Simulation summary

tetragonal mercury cadmium telluride (HgCdTe2) [P-4m2, tetragonal], F_Te / HSE06 hybrid DFT / (+/0) donor level above the valence band: 0.72 eV / (+/0) donor level below the conduction band: 0.00 eV
tetragonal CaLi2GeO4 [I-42m, tetragonal], F_O / r2SCAN with HSE06 band edges / (+/-) transition level above the valence band: 4.49 eV / (+/-) transition level below the conduction band: 1.69 eV
ZnSb2O6 [P42/mnm], Pr on Zn's site / HSE06 hybrid DFT (remark: 4f levels left out) / (+/0) donor level above the valence band: 2.74 eV / (+/0) donor level below the conduction band: 0.03 eV
orthorhombic barium terbium sulfide (BaTb2S4) [Pnma, orthorhombic], H_i / DD-RSH-CAM (remark: 4f levels left out) / (+/-) transition level above the valence band: 2.28 eV / (+/-) transition level below the conduction band: 0.76 eV
monoclinic BeNa2B2O5 [C2/c, monoclinic], Ce_Na / HSE06 hybrid DFT (remark: further charges may be stable) / (0/2-) transition level above the valence band: 6.45 eV / (0/2-) transition level below the conduction band: 0.31 eV
olivine Mg2SiO4, N_O, 4c site (0.41, 0.25, 0.27) / HSE06 hybrid DFT / (+/0) donor level above the valence band: 0.96 eV / (+/0) donor level below the conduction band: 5.73 eV / (0/-) acceptor level above the valence band: 2.76 eV / (0/-) acceptor level below the conduction band: 3.94 eV
SrAl2S4 [Fddd], Cl on S's site, site 32h at 0.0 0.25 0.67 / r2SCAN with HSE06 band edges / (+/-) transition level above the valence band: 3.72 eV / (+/-) transition level below the conduction band: 1.09 eV / (-/2-) double acceptor level above the valence band: 4.58 eV / (-/2-) double acceptor level below the conduction band: 0.23 eV
orthorhombic SnB4O7 [Pmn2_1, orthorhombic], C_O, site multiplicity 4, Wyckoff letter b, coordinates 0.22, 0.87, 0.27 / r2SCAN with HSE06 band edges (remark: further charges may be stable) / (0/-) acceptor level above the valence band: 1.01 eV / (0/-) acceptor level below the conduction band: 3.79 eV / (-/2-) double acceptor level above the valence band: 2.35 eV / (-/2-) double acceptor level below the conduction band: 2.44 eV
tetragonal zinc phosphide (ZnP4) [P4_12_12, tetragonal], Ge_P, site multiplicity 8, Wyckoff letter b, coordinates 0.07, 0.68, 0.8 / HSE06 hybrid DFT / (0/-) acceptor level above the valence band: 0.01 eV / (0/-) acceptor level below the conduction band: 1.54 eV
La2AgP2O [C2/m], C on O's site / r2SCAN with HSE06 band edges (remark: further charges may be stable) / (-/2-) double acceptor level above the valence band: 0.18 eV / (-/2-) double acceptor level below the conduction band: 0.40 eV
monoclinic HfO2, F_O–Sr_Hf center / HSE06 hybrid DFT (remark: the host may rearrange around F_O–Sr_Hf(+1)) / (+/-) transition level above the valence band: 1.03 eV / (+/-) transition level below the conduction band: 4.66 eV
orthorhombic hafnium zirconium oxide (HfZrO4) [Cmmm, orthorhombic], Cu_Hf / HSE06 hybrid DFT / (+/-) transition level above the valence band: 0.70 eV / (+/-) transition level below the conduction band: 4.61 eV / (-/2-) double acceptor level above the valence band: 1.22 eV / (-/2-) double acceptor level below the conduction band: 4.08 eV / (2-/3-) triple acceptor level above the valence band: 3.67 eV / (2-/3-) triple acceptor level below the conduction band: 1.64 eV
BaHf(BO3)2 [R-3c], interstitial H / HSE06 hybrid DFT / (+/-) transition level above the valence band: 3.61 eV / (+/-) transition level below the conduction band: 2.98 eV
wurtzite AlN [P63mc], B on Al's site next to Zr on Al's site / PBE0 (remark: some electrons of B_Al–Zr_Al(-2) may be the host's own) / (-/2-) double acceptor level above the valence band: 5.88 eV
orthorhombic Bi4Se3S3 [Pmc2_1, orthorhombic], Se_Bi, site multiplicity 2, Wyckoff letter b, coordinates 0.5, 0.21, 0.65 / DD-RSH-CAM (remark: further charges may be stable) / (+/-) transition level above the valence band: 1.11 eV / (+/-) transition level below the conduction band: 0.50 eV
Rb4Th2(P2Se6)3 [P-1], Th vacancy, site 2i at 0.19 0.78 0.28 / DD-RSH-CAM / (+/0) donor level above the valence band: 0.57 eV / (+/0) donor level below the conduction band: 2.23 eV / (0/-) acceptor level above the valence band: 1.34 eV / (0/-) acceptor level below the conduction band: 1.47 eV / (-/2-) double acceptor level above the valence band: 1.38 eV / (-/2-) double acceptor level below the conduction band: 1.42 eV